Simulation summary

## RhSb (space group Pnma, #62)
r2SCAN results
compression modulus: 147 GPa

## Ba2SbBr (space group R-3m, #166)
r2SCAN+rVV10 results
compression modulus: 24 GPa